Computed values

Q: What does r²SCAN with a full core hole give for the mean spectrum of 8 random O atoms in amorphous InGaZnO4 of low density (5.24 g/cm³) (defect-free, quenched sample 2, 1 eV broadening, energy scale calibrated to ZnO's measured peak) (remark: such values missed their lab check; a learned potential made the glass)?
A: The onset of the O K-edge absorption (where the cross-section reaches 0.25 Mb) is 532.22 eV, the centroid of the O K-edge absorption (over 528 to 548 eV) is 538.53 eV and the peak energy of the O K-edge absorption (the only peak) is 534.8 eV.